Calculated properties

r²SCAN+rVV10 predicts that BiBr3 (C2/m) has a Bi RMS displacement per axis at 0 K of 0.041 Å and a Br RMS displacement per axis at 0 K of 0.057 Å.
r2SCAN meta-GGA gives Al₂N₂O₃SiSr (P2₁2₁2₁) a refractive index for light polarized along the a axis of 1.832, an index of refraction for b-polarized light of 1.814 and a n (E ∥ c) of 1.802.
HSE06 with spin–orbit coupling gives Mo₂SSe₂Te (P3m1) a S (undoped, 300 K) of 19 μV K⁻¹.
r2SCAN meta-GGA predicts that the 197Au Mössbauer spectrum of Sr2Au4In5 (Immm) has a quadrupole splitting (QS) at the Au site of -1.40 mm/s, an electric field gradient V_zz at Au of -13.1 ×10²¹ V/m² and an asymmetry parameter of the electric field gradient at Au of 0.15.
r²SCAN with spin–orbit coupling predicts that AgBaNbS₄ (P2₁/m) has an undoped Seebeck coefficient at 900 K in the density-of-states scattering model of 660 μV K⁻¹.
r²SCAN with HSE06 band edges gives niobium on the titanium site (NbTi) in PZT 50/50 (R3m) (in the growth that favours it most) (remark: further charges may be stable) a formation energy at the VBM for charge state +1 of -2.32 eV.
HSE06 hybrid DFT predicts that the silicon-vacancy pair (SiAl–VO) in theta-alumina (C2/m) (remark: some electrons of Si_Al–v_O(-4) may be the host's own; Si_Al–v_O(-4) may not be converged; shallow levels aren't counted) has a lowest stable charge state q_min of -4 e.
r²SCAN with spin–orbit coupling gives CrNaS₄Ti (Cm) a magneto-crystalline anisotropy energy density K_MCA of 0.0056 MJ/m³ and an E_MAE of 0.0050 meV per magnetic atom.
r²SCAN with spin–orbit coupling predicts that CrMn₄Se₈ (R3̄m) has a Cr orbital moment for magnetization along the a axis of -0.004 Bohr magnetons.
r²SCAN with HSE06 band edges predicts that vanadium on the tungsten site in Ba₃O₉W₂ (R3̄c) (in the growth that favours it most) (remark: further charges may be stable) has a formation energy (E_F = E_g/2) of 0.92 eV.
r²SCAN+rVV10 gives the 197Au Mössbauer spectrum of gold(III) selenide (C2/c) a quadrupole splitting (QS) at the Au site of 2.46 mm/s, an electric field gradient V_zz at Au of 22.7 ×10²¹ V/m² and an asymmetry parameter of the electric field gradient at Au of 0.37.
r2SCAN meta-GGA predicts that the 193Ir Mössbauer spectrum of Ge₂IrLa₅N (Cmc2₁) has a quadrupole splitting (QS) at the Ir site of -5.53 mm/s, an electric field gradient V_zz at Ir of -35.4 ×10²¹ V/m² and an asymmetry parameter of the electric field gradient at Ir of 0.26.